r²SCAN+D3(BJ) predicts that orthorhombic GaAl₃Sb₃As (Amm2) (remark: doubtful: it includes the strain energy of another functional's geometry) has an energy of mixing from GaAl3As4 and GaAl3Sb4 in the Amm2 structure of 41.16 meV/atom.
PBEsol predicts that a (110)-oriented surface of cubic NiCu (Pm3̄m) (5.9 Å thick) (remark: doubtful) has a density of states within about 0.2 eV of the Fermi level of 1.539 states/eV per atom, a largest spin moment on one atom of 0.003 μB and a spin polarisation near the Fermi level of -66.21 %.
PET-OMAD-S (machine-learned potential) predicts that Ru_Cu× in tetragonal RuCuAl₄ (P4/mmm) (24-atom simulation cell, with respect to the elemental phases) has a formation energy of -1.6 eV.
PBE predicts that rhombohedral ScGa₃O₆ (R3) has a static dielectric constant of 18.
r2SCAN gives TaNbO5 (P-1) (remark: doubtful: it includes the strain energy of another functional's geometry) a formation energy of -3.0 eV per atom.
mBJ gives monoclinic La₂LuAlO₆ (C2/m) a hole mass (harmonic mean over directions) of 1.711 m_e.
PBEsol gives a (112̄0)-oriented surface of rhombohedral InGaSbBi (R3m) (4.5 Å thick) a surface energy of 0.3 J/m².
rSCAN gives Cdᵢ× in zincblende CdSe (32 atoms/cell) a theoretical widest gap near the Fermi level of 0.703 eV and a theoretical gap between filled and empty levels of 0.651 eV. In the lab, undoped CdSe (sphalerite, F-43m) shows a band gap of 1.7 eV (300 K, direct).